Computed values

NaSrScMoO6 (space group Pc); r2SCAN; formation energy -2.85 eV/atom
hexagonal-diamond Ge (space group P63/mmc); r2SCAN; net magnetic moment 0.00 μB/atom
RbKPdTeO5 (space group C2/m); r2SCAN; formation energy -1.33 eV/atom
Ti4SiC3 MAX phase; r2SCAN; shear modulus 161 GPa; Young's modulus 384 GPa
La9C56 (space group C2/m); PBEsol; calculated band gap 0.00 eV
CdPt2Ru3O12 (space group Cmmm); r2SCAN; formation energy -0.92 eV/atom
In2SiB6O12 (space group R-3), (0001) surface plane; DD-RSH-CAM, with the vacuum from r2SCAN; ionisation energy by DD-RSH-CAM at the most stable face 6.56 eV
CaH2 (space group Fm-3m); r2SCAN; formation energy -0.65 eV/atom; vs experiment: CaH2 (Pnma): formation enthalpy = -181.5 kJ/mol (single crystal, 298 K)
Fe2Co (space group I4/mmm); r2SCAN; mean energy of a set of vacancies 2.22 eV
Ir2Si (space group Pnma), (210) surface plane; r2SCAN; work function 5.07 eV
Mn8Ge (space group I4/mmm); r2SCAN (remark: the magnetic order is undecided); largest atomic moment 3.70 μB; magnetisation 0.00 T; size of the spin polarisation at Fermi level 0.00 %
ordered Ge0.5Si0.5B3 (space group Imma), (010) surface plane; r2SCAN (remark: may be polar); surface energy 1.93 J/m2
RbTi4O3N2 (space group R-3m); r2SCAN+rVV10; formation energy -2.40 eV/atom
Gd2YO3ClF2 (space group P-3m1); r2SCAN+rVV10; density 6.22 g/cm³; energy above competing phases 52 meV/atom; cohesive energy 6.64 eV/atom
NaLi2Ti2Ga3 (space group P4/nmm), spin-unpolarized; r2SCAN+rVV10; formation energy -0.34 eV/atom
NaMgAl13Te20 (space group P1); r2SCAN+rVV10; density 4.37 g/cm³; energy above competing phases 23 meV/atom; cohesive energy 3.48 eV/atom
LaPd3Au2 (space group P6/mmm); r2SCAN; density 12.11 g/cm³; energy above competing phases 14 meV/atom; cohesive energy 4.50 eV/atom; states at Fermi level 0.38 per eV per atom
ScAlW3O12 (space group P2_13); a learned potential, on slabs that it relaxed and DFT didn't; mean surface energy of the equilibrium shape, from slabs that a learned potential relaxed and DFT didn't 0.72 J/m²; share of the equilibrium shape on its main form of face, from slabs that a learned potential relaxed and DFT didn't 62 %; flatness of the equilibrium shape, from slabs that a learned potential relaxed and DFT didn't 1; elongation of the equilibrium shape, from slabs that a learned potential relaxed and DFT didn't 1; sphericity of the equilibrium shape, from slabs that a learned potential relaxed and DFT didn't 0.95
Cd7Sb2Te4 (space group C2/c); r2SCAN+rVV10; formation energy -0.33 eV/atom
Ni4Ga3Si (space group R3); r2SCAN; formation energy -0.43 eV/atom
CaHf4CN4 (space group R-3m), (0001) surface; r2SCAN; adsorption energy of whole NH3 in r2SCAN -1.01 eV
Si3C4 (space group P42/mnm); HSE06; calculated least direct gap 1.96 eV; density 3.04 g/cm³; energy above competing phases 353 meV/atom
CsKSc8Ti2B16O4 (space group P2/m); r2SCAN+rVV10; net magnetic moment 0.00 μB/atom
K2MgTiO4 (space group Pca21), (101) surface; r2SCAN+rVV10; surface energy 0.85 J/m2